First-principles data

Ti4PtAl5 (P4/mmm)
functional: r2SCAN
density: 5.501 g/cm³
mean distance to the nearest neighbour: 2.778 Å
lattice constant a: 2.844 Å
lattice constant c: 19.46 Å
mean distance from the Pt site to its 12 nearest neighbours: 2.717 Å

Mn1 Pt1 S2 (R3̄m)
functional: PBEsol
density: 8.756 g/cm³
mean distance to the nearest neighbour: 2.245 Å
lattice constant a: 3.084 Å
lattice constant c: 21.70 Å
mean distance from the Pt site to its 2 nearest neighbours: 2.252 Å

C1 N1 Nb2 Zr2 (P3m1)
functional: r2SCAN
density: 7.179 g/cm³
mean distance to the nearest neighbour: 2.226 Å
lattice constant a: 3.199 Å
lattice constant c: 10.29 Å
mean distance from the Zr site to its 3 nearest neighbours: 2.288 Å

Cs2Al2Se3S (Pm)
functional: PBEsol
density: 3.381 g/cm³
mean distance to the nearest neighbour: 2.636 Å
lattice constant a: 7.367 Å
lattice constant b: 6.009 Å
lattice constant c: 7.426 Å
β of the conventional cell: 118.4 °

Sn5C3Si2 (Imm2)
functional: r2SCAN
density: 5.540 g/cm³
mean distance to the nearest neighbour: 2.248 Å
lattice constant a: 3.488 Å
lattice constant b: 4.091 Å
lattice constant c: 28.82 Å
mean distance from the C site to its 4 nearest neighbours: 2.159 Å

Au1 Cu2 Ga1 S4 (P1)
functional: r2SCAN
density: 5.676 g/cm³
mean distance to the nearest neighbour: 2.286 Å
lattice constant a: 6.517 Å
lattice constant b: 6.556 Å
lattice constant c: 7.572 Å

ordered SnS₀.₄Se₀.₈Te₀.₈ (P3m1)
functional: r²SCAN+D3(BJ)
density: 5.879 g/cm³
mean distance to the nearest neighbour: 2.768 Å
lattice constant a: 3.904 Å
lattice constant c: 31.76 Å
mean distance from the Sn site to its 6 nearest neighbours: 2.785 Å

Al2 B5 In1 N8 (P3m1)
functional: r²SCAN+D3(BJ)
density: 3.169 g/cm³
mean distance to the nearest neighbour: 1.659 Å
lattice constant a: 2.685 Å
lattice constant c: 28.10 Å

C6H8N8S8 (C2/m), at 3 GPa
functional: r²SCAN+D3(BJ)
density: 2.104 g/cm³
mean distance to the nearest neighbour: 1.343 Å
mean distance from the S site to its first shell of neighbours: 1.703 Å

H1 O2 Pb1 V1 (P4/mmm)
functional: HSE06
density: 8.296 g/cm³
mean distance to the nearest neighbour: 2.079 Å
lattice constant a: 3.956 Å
lattice constant c: 3.724 Å
mean distance from the Pb site to its 12 nearest neighbours: 2.743 Å

Au2 Ga1 Se3 (Cc)
functional: PBEsol
remark: doubtful
density: 7.963 g/cm³

Bi2Te2ICl (P3m1)
functional: HSE06+D3
density: 6.362 g/cm³
mean distance to the nearest neighbour: 3.038 Å
lattice constant a: 4.307 Å
lattice constant c: 27.15 Å
mean distance from the Te site to its 3 nearest neighbours: 3.017 Å

lithium thiogallate (LiGaS₂) (I4̄2d)
functional: HSE06
density: 2.928 g/cm³
mean distance to the nearest neighbour: 2.319 Å
lattice constant a: 5.565 Å
lattice constant c: 10.31 Å
mean distance from the Li site to its 4 nearest neighbours: 2.425 Å
observed: LiGaS2 (Pna21): density = 2.94 g/cm³ (calculated X-ray density)

Be1 Cd1 Pb2 Sn4 Te8 (Fmmm)
functional: r2SCAN
density: 6.762 g/cm³
mean distance to the nearest neighbour: 2.961 Å
lattice constant a: 8.883 Å
lattice constant b: 12.72 Å
lattice constant c: 17.67 Å
mean distance from the Be site to its 6 nearest neighbours: 2.914 Å

cubic perovskite strontium ferrate(IV), +1% (001) biaxial strain
functional: r2SCAN
density: 5.573 g/cm³
mean distance to the nearest neighbour: 2.078 Å
shortest distance from Sr to its first shell of neighbours: 2.714 Å
longest distance from Sr to its first shell of neighbours: 2.738 Å
strain normal to the (001) plane: -0.782 %
observed: unstrained SrFeO3 (perovskite, Pm-3m): density = 5.488 g/cm³ (from unit-cell volume)

Ag3 La2 O6 Y1 (C2/m)
functional: PBEsol
density: 6.058 g/cm³
mean distance to the nearest neighbour: 2.102 Å
lattice constant a: 16.24 Å
lattice constant b: 3.687 Å
lattice constant c: 7.411 Å
β of the conventional cell: 103.7 °